With PBE+D3, we obtain for In2GaAlAs3P (Cm) (+2.4% biaxial strain in the (001) plane) a hole effective mass m$_h$* harmonically averaged over directions of 0.090 m0.
With PBE+D2, we obtain for ScGe$_2$SbTe$_5$ (P3m1, #156) (-0.5% axial strain in the [11$\bar{2}$0] direction) a hole effective mass m$_h$* harmonically averaged over directions of 0.116 m0.
With rev-vdW-DF2, we obtain for ordered W$_{0.75}$Mo$_{0.25}$S$_2$ (Imm2, #44) (-3% axial strain in the [100] direction) a hole effective mass m$_h$* harmonically averaged over directions of 0.707 m0.
With r2SCAN+rVV10, we obtain for LuTaO$_4$ (I4$_1$/amd, #141) a hole effective mass m$_h$* harmonically averaged over directions of 1.481 m0.